With r2SCAN+D3(BJ), we obtain for C26H10F4S4 [P21/c, monoclinic] (at p = 1.5 GPa) (remark: doubtful: the k-points may have missed a band edge, or a crossing of bands) a hole effective mass mh* harmonically averaged over directions of 4.234 m₀.

With DFT-PBEsol, we obtain for Na2PbMnP2O8 [P-3m1] (remark: doubtful) a hole effective mass mh* harmonically averaged over directions of 2.911 m₀.

With HSE06+D3(BJ), we obtain for HfSnS4 [P-3m1, trigonal] (remark: doubtful) a hole effective mass mh* harmonically averaged over directions of 2.283 m₀.

Calculations on Rb3TaSeTe3 [R3m, rhombohedral] with rSCAN yield a hole effective mass mh* harmonically averaged over directions of 0.878 m₀.